First-principles data

clean p(2×2)-reconstructed Si0.5Ge0.5(100) surface with asymmetric dimers, surface Si atom (bonded to 2 Si and Ge, and to S of the adsorbate; 0.7 Å below the adsorbate-free surface's top heavy atom) beside intact adsorbed EtSH, θ = 0.82 nm⁻² by r2SCAN+rVV10 (remark: one random arrangement of the alloy) => bond length Si-Si 2.37 Å, bond length Si-Ge 2.51 Å, bond length Si-S (to the adsorbate) 2.31 Å